First-principles data

formula & space group & system & theory & remark & result \\
\hline
Y$_4$AlS$_3$ & Cmmm & Ga replacing Al, 1-in-4 replacement & HSE06 & - & N(E) within ~0.4 eV of E$_F$ 0.294 states/eV per atom \\
VCuZn$_6$ & P4/mmm & neutral Zn-on-vanadium antisite, 32-atom simulation cell & HSE06 & - & N(E) within ~0.4 eV of E$_F$ 0.244 states/eV per atom; spin polarization ratio near the Fermi energy 9.43 %; M$_{tot}$ per cell 6.617 Bohr magnetons; maximum local spin moment 2.312 Bohr magnetons \\
SnSi$_3$CGe$_3$ & Pmm2 & P replacing C, 1-in-4 replacement & SOGGA & - & N(E) within ~0.4 eV of E$_F$ 0.151 states/eV per atom \\
SrNi4O8 & R-3m & - & PBEsol & - & N(E) within ~0.4 eV of E$_F$ 0.645 states/eV per atom; spin polarization ratio near the Fermi energy 45.56 %; maximum local spin moment 0.990 Bohr magnetons \\
BaRu$_2$O$_6$ & P-31m & - & r²SCAN & doubtful: the average over energy may be far from the value at the Fermi level itself, and can even change the other way & N(E) within ~0.4 eV of E$_F$ 0.570 states/eV per atom \\
Ag$_7$Cu & I4/mmm & neutral interstitial Cu, 32-atom simulation cell & PBEsol & - & N(E) within ~0.4 eV of E$_F$ 0.277 states/eV per atom \\
Sr$_2$MgCu$_3$As$_4$ & P-4m2 & Ge replacing As (site 2 of 3), 1-in-16 replacement & HSE12 & - & N(E) within ~0.4 eV of E$_F$ 0.108 states/eV per atom \\
Mg6ZnGa & Amm2 & neutral Mg vacancy (site 2 of 4), 32-atom cell & MS0 & - & N(E) within ~0.4 eV of E$_F$ 0.333 states/eV per atom \\
TaNiSi & P-62m & As replacing Si (next to 3 Ni and 6 Ta), doped with 16.7% arsenic & r²SCAN & - & N(E) within ~0.4 eV of E$_F$ 0.655 states/eV per atom \\
Mg2Au9 & C2/m & - & HSE06 & - & N(E) within ~0.4 eV of E$_F$ 0.217 states/eV per atom \\
Hf$_6$CoSe$_2$ & P31m & Te replacing Se, 1-in-6 replacement & HSE06 & - & N(E) within ~0.4 eV of E$_F$ 0.441 states/eV per atom \\
Zr$_3$In & I4/mmm & neutral Zr-site vacancy (site 1 of 2), 36-atom simulation cell & r²SCAN+D3(BJ)-ATM & - & N(E) within ~0.4 eV of E$_F$ 0.930 states/eV per atom \\
h-TiAl$_2$ & - & - & HSE06 & - & N(E) within ~0.4 eV of E$_F$ 0.330 states/eV per atom \\
Ni$_2$Ge & P6$_3$/mmc & Cr replacing Ge, doped with 25% chromium & PBEsol & - & N(E) within ~0.4 eV of E$_F$ 0.807 states/eV per atom; spin polarization ratio near the Fermi energy 16.66 %; M$_{tot}$ per cell 2.99 Bohr magnetons; maximum local spin moment 2.120 Bohr magnetons \\
Ti$_4$ZnN$_3$ & P6$_3$/mmc & Bi replacing Ti (6-fold site), doped with 12.5% bismuth & LDA & - & N(E) within ~0.4 eV of E$_F$ 0.444 states/eV per atom \\
Rh$_7$In$_3$ & P-1 & neutral In-site vacancy (next to 12 Rh), 30-atom simulation cell & r²SCAN & - & N(E) within ~0.4 eV of E$_F$ 1.100 states/eV per atom \\
MnCo$_2$Al & Fm-3m & Pb replacing Mn, 1-in-8 replacement & optB88-vdW & - & N(E) within ~0.4 eV of E$_F$ 0.610 states/eV per atom; spin polarization ratio near the Fermi energy 65.19 %; M$_{tot}$ per cell 28.99 Bohr magnetons; maximum local spin moment 2.748 Bohr magnetons \\
Sc$_2$NiAl$_8$ & P4/mmm & - & HSE06 & - & N(E) within ~0.4 eV of E$_F$ 0.266 states/eV per atom \\
Ti$_2$VNb$_2$Cr$_2$ & C2/m & - & LDA & - & N(E) within ~0.4 eV of E$_F$ 1.371 states/eV per atom \\
InBi & P4/nmm & Hf replacing In, 1-in-16 replacement & vdW-DF3-opt1 & - & N(E) within ~0.4 eV of E$_F$ 0.333 states/eV per atom \\
SnSi$_3$ & Pm & - & LDA & - & N(E) within ~0.4 eV of E$_F$ 0.122 states/eV per atom \\
Ti$_4$Mo$_2$Ge$_5$ & C2/c & Pb replacing Ge (next to 2 Ge, 4 Mo and 5 Ti), 1-in-20 replacement & r²SCAN+SOC & - & N(E) within ~0.4 eV of E$_F$ 0.593 states/eV per atom \\
AgAu$_2$InSb$_2$ & P-4m2 & neutral In-site vacancy, 24-atom simulation cell & r²SCAN+SOC & - & N(E) within ~0.4 eV of E$_F$ 0.352 states/eV per atom \\
Hf$_4$Nb$_2$Al$_3$C$_3$ & C2/c & - & LDA & - & N(E) within ~0.4 eV of E$_F$ 0.358 states/eV per atom \\
Ti$_2$Ni$_2$Sn & P4$_2$/mnm & neutral Sn-site vacancy, 40-atom simulation cell & r²SCAN & - & N(E) within ~0.4 eV of E$_F$ 0.641 states/eV per atom \\
Ca$_2$Pd$_6$Ge$_3$ & P31m & neutral Ge-on-Pd antisite (10-fold site), 33-atom simulation cell & PBEsol & - & N(E) within ~0.4 eV of E$_F$ 0.474 states/eV per atom \\
Ti2ZnAl3 & P63/mmc & - & PBEsol & - & N(E) within ~0.4 eV of E$_F$ 0.662 states/eV per atom; isotropic shear modulus μ (Hill approximation) 90.95 GPa; Young's modulus (Voigt–Reuss–Hill average) 217.7 GPa; single-crystal elastic constant C11 248.9 GPa; single-crystal elastic constant C12 47.43 GPa; single-crystal elastic constant C13 60.85 GPa \\
Ba$_3$SrPt & R-3m & La replacing Sr, 1-in-7 replacement & vdW-DF-C09 & - & N(E) within ~0.4 eV of E$_F$ 0.742 states/eV per atom \\
NbBSe & R-3m & - & rev-vdW-DF2 & doubtful & N(E) within ~0.4 eV of E$_F$ 0.206 states/eV per atom \\
TiNH & P4/nmm & - & r²SCAN & - & N(E) within ~0.4 eV of E$_F$ 0.210 states/eV per atom \\
Fe$_2$CoPt & I-4m2 & neutral Fe-site vacancy (site 2 of 2), 36-atom simulation cell & r²SCAN & - & N(E) within ~0.4 eV of E$_F$ 0.704 states/eV per atom; spin polarization ratio near the Fermi energy -62.47 %; M$_{tot}$ per cell 71.82 Bohr magnetons; maximum local spin moment 3.169 Bohr magnetons \\
HfRhNi$_4$ & F-43m & - & r²SCAN+SOC & - & N(E) within ~0.4 eV of E$_F$ 1.250 states/eV per atom \\